| Compound | Space group | Case | Functional | Remark | Maximum zone-center phonon frequency (no LO-TO splitting) [cm⁻¹] |
|---|---|---|---|---|---|
| VIr$_{3}$ | Pm$\bar{3}$m, cubic | under an applied pressure of 9 GPa | DFT-LDA | doubtful: differences from other cells or methods may come from unequal k-meshes, smearings or other settings; without LO-TO splitting | 198 |
| Ir$_{3}$Al$_{5}$ | P2/m, monoclinic | - | HSE | without LO-TO splitting | 450 |
| HfNb$_{3}$Ti$_{2}$N$_{6}$ | P3m1, trigonal | - | GGA-PBEsol | without LO-TO splitting | 678 |
| NaBiTe$_{2}$ | R$\bar{3}$m, rhombohedral | - | GGA-PBEsol | without LO-TO splitting | 142 |